Simulation summary

## Fe4 Pd3 Rh1 (space group P4/mmm, no. 123)
HSE06 hybrid DFT results
remark: doubtful: it includes the strain energy of another functional's geometry
formation energy per atom: -0.4 eV/atom

## Cs2 Pd1 Te2 (space group Immm, no. 71)
r2SCAN meta-GGA results
formation energy per atom: -1.0 eV/atom

## Ag1 Fe1 Pt2 (space group P4/mmm, no. 123)
DFT-LDA results
formation energy per atom: -0.1 eV/atom

## S4 V1 Zr1 (space group P-3m1, no. 164)
rVV10 results
formation energy per atom: -1.3 eV/atom

## NbOCl2 (space group C2/m)
SCAN+rVV10 results
formation energy per atom: -2.1 eV/atom
experiment: NbOCl2 (C2): formation enthalpy = -185 kcal/mol (298 K)

## Nb1 Ni6 Si1 (space group P4/mmm, no. 123)
r2SCAN meta-GGA results
formation energy per atom: -0.3 eV/atom

## Be1 Hg3 Se3 Te1 (space group Cm, no. 8)
PET-OMat-S+D3(BJ) (machine-learned potential) results
formation energy per atom: -0.2 eV/atom

## Cr3 La2 Si1 (space group P6<sub>3</sub>/mmc, no. 194)
HSE06 hybrid DFT results
remark: doubtful: it includes the strain energy of another functional's geometry
formation energy per atom: 0.8 eV/atom